Compound  Symmetry  System  Method  Remark  Result
zinc-blende gallium monoarsenide  No. 216  Os<sub>Ga</sub>, μ<sub>tot</sub>(q = +1) = 0 μB, μ<sub>tot</sub>(q = 0) = 1 μB  r2SCAN meta-GGA  -  ΔQ (+1/0) 2.33 amu^½ Å; maximum atomic displacement between charge states +1 and 0 0.11 Å
sphalerite (zinc monosulfide)  -  P<sub>S</sub>, μ<sub>tot</sub>(q = +3) = 0 μB, μ<sub>tot</sub>(q = +2) = 1 μB  HISS  it has rearranged away from the named sites; one charge is never the lowest (negative U)  ΔQ (+3/+2) 8.44 amu^½ Å; maximum atomic displacement between charge states +3 and +2 0.71 Å